Simulation summary

With the study of a defect (r2SCAN, against HSE06's band edges), we obtain for Ti on Zr's site in Zr3O3N2 (Cmcm) a formation energy of the defect with the Fermi level at mid-gap, under growth conditions that favour it of 1.13 eV.
With r2SCAN+rVV10, we obtain for Zr₃AlC₂ (P3̄m1, no. 164) a net magnetization of 0.00 μB per atom.